Within HSE06, NaMnVO₄ [Cmcm, orthorhombic] is found to have a calculated bandgap energy of 3.78 eV. NaAgSnBr₄ [Imma, orthorhombic] was studied in HSE06, where its calculated bandgap energy equals 3.09 eV. YGeS [I4/mmm, tetragonal] was studied in HSE06, where its calculated bandgap energy equals 0.00 eV. Tl₂Ni₃Se₄ [Fmmm, orthorhombic] was studied in HSE06, where its calculated bandgap energy equals 0.93 eV.